First-principles data

According to PBE+D3(BJ), In_Sb^× in trigonal indium antimonide (space group P3m1) (36-atom cell) (remark: doubtful) has a total spin moment per cell of 0.235 μ_B and a largest local magnetic moment (spin contribution) of 0.053 μ_B.
According to PBEsol, the (100) face of orthorhombic TiPdAlAs (space group Pmn2_1) (5.4 Å film) has a work function of 4.46 eV.
At the PBEsol level, orthorhombic NiCu2 (space group Immm) (remark: doubtful) shows a density of states N(E) averaged over approximately EF ± 0.2 eV of 0.622 states/eV per atom.
According to PBE, a neutral V vacancy (3-fold site) in Ta2VN3 (space group P3) (36-atom cell) has an average outward displacement of the defect's nearest neighbors of 0.060 Å and a largest atomic shift in the host crystal of 0.060 Å.
At the PBEsol level, a (100)-oriented slab of tin (about 9 Å thick, with Ge for the outermost Sn) shows a work function of 4.38 eV.
According to PBEsol, Zn substituting for Fe in L12 Ni3Fe (space group Pm-3m) (25% Zn) has a density of states N(E) averaged over approximately EF ± 0.4 eV of 0.812 states/eV per atom, a spin polarization near the Fermi level of -47.01 %, a total spin moment per cell of 14.92 μ_B and a largest local magnetic moment (spin contribution) of 2.763 μ_B.
According to AM05, Ga_Ni in ilmenite nickel titanate (space group R-3) (1 in 8) (remark: doubtful: it includes the strain energy of another functional's geometry) has a substitution energy E_sub of -2.48 eV.
At the PBE level, Ti_Ta in orthorhombic Ta2NbGe6 (space group C222) (1 in 8) shows a density of states N(E) averaged over approximately EF ± 0.4 eV of 0.348 states/eV per atom.
According to LDA, monoclinic hafnium tetrachloride (space group P2/c) has a theoretical band gap Eg of 3.79 eV.
According to LDA, the (10-10) surface of hcp La (space group P63/mmc) (9.5 Å film) has a density of states N(E) averaged over approximately EF ± 0.2 eV of 1.881 states/eV per atom.
According to LDA, the (100) face of tetragonal ordered InP0.2As0.8 (space group I-4m2) (6.4 Å film) has a valence band maximum below the vacuum level of 5.07 eV.
At the PBEsol level, Pb_Nb in tetragonal Ti2Nb2CN3 (space group I4/mmm) (1 in 8) shows a substitution energy E_sub of 7.62 eV.
According to LDA, the (010) surface of η2-AlCu (space group C2/m) (6.0 Å film) has an average nearest-neighbor distance of 2.445 Å, a separation of the film's two opposite outermost atomic planes of 4.187 Å and a shortest interatomic distance of 2.389 Å.
At the PBE level, Pd_Zn^× in tetragonal Ti2PdZn (space group P4/mmm) (under +2% of biaxial strain in the (001) plane, 32-atom cell, from the pure elements) (remark: doubtful: it includes the strain energy of another functional's geometry) shows an energy of formation of -0.48 eV.
According to rSCAN, a sheet of Sn2Ge6S3Se5 (space group Pm) (2 layers) (remark: doubtful: the reference from which the result counts may be unsound) has a CBM depth below vacuum of 3.77 eV.
According to r2SCAN, the (001) surface of monoclinic ZrO2 (space group P21/c) (7.8 Å film) has a surface energy of 1.49 J/m². Experimentally, ZrO2 (monoclinic, P21/c) has a mean surface energy of 2.9 J/m² (surface enthalpy, hydrated surface, averaged over facets, calorimetry on nanoparticles).